According to TPSS, a neutral missing magnesium atom (VMg) (site 3 of 3) in AlInMg3O6 (R3m, rhombohedral) (33-atom cell, from the pure elements) (remark: doubtful: it includes the strain energy of another functional's geometry) has a formation enthalpy of 8.9 eV. According to LDA, neutral interstitial sulfur (S_{i}) in ordered CdS0.6Se0.4 (C2, monoclinic) (30-atom cell, from the pure elements) (remark: doubtful: it includes the strain energy of another functional's geometry) has a formation enthalpy of 1.1 eV.